Q: What does r²SCAN give for a neutral Co-on-Zr antisite in ZrCo2Zn [Fm-3m] (32-atom cell)?
A: The mean radial shift ⟨Δr⟩ of the defect's first neighbours (negative if inward) is -0.145 Å and the displacement d_max of the most displaced host atom is 0.145 Å.

Task: estimate the r²SCAN result for tetragonal TiMnAl2 [P4/mmm, #123].
Answer: near-Fermi-level density of states (DOS, window half-width ≈ 0.2 eV) 0.538 states/eV per atom, average electron speed at the Fermi level 4.041 10⁵ m/s, spin polarisation near the Fermi level -22.26 % and maximum site-projected spin moment 3.298 Bohr magnetons